Calculated properties

Compound, Space group, Case, Method, Remark, Surface energy γ [J/m²]
β1-trinickel silicide, -, "(111) slab, no spin", GGA-PBE, -, 1.92
La3C2N2, C2/m, (112) surface, r2SCAN+rVV10, -, 0.78
monoclinic Ba2ThC6, C2/c, (100) slab, r2SCAN+rVV10, -, 0.62
ReOsIr2, Pmma, (100) surface, r²SCAN, -, 2.86
tetragonal BaHo2BeO5, P4/mbm, "(001) slab, another cut", r²SCAN, may be polar, 2.82
tetragonal ThGa2, P4/nmm, (100) slab, GGA-PBE, -, 0.96
monoclinic CsPdTe, P2_1/c, (101) slab, r2SCAN+rVV10, -, 0.36
tetragonal Cs2Zn5O6, P-4m2, (111) slab, r2SCAN+rVV10, -, 0.66
orthorhombic MgPtAu, Pnma, (001) slab, r²SCAN, -, 1.34
Sc3SnN, Pm-3m, (110) surface, r²SCAN, -, 1.53
MgGaCl3, R-3, (0001) surface, r2SCAN+rVV10, -, 0.10
Cs3BN2, I4/mmm, (112) surface, r2SCAN+rVV10, perhaps lowered by a distortion, 0.26
hexagonal ZrIrSn, P-62m, (10-11) slab, r²SCAN, -, 1.49
orthorhombic SrNiGe, Pnma, "(101) slab, no spin", r²SCAN, -, 0.77
Ba2LaRh3Si3, Pmmn, (001) surface, r2SCAN+rVV10, -, 0.37
hexagonal CsPt2, P6/mmm, "(11-21) slab, another cut", GGA-PBE, -, 0.64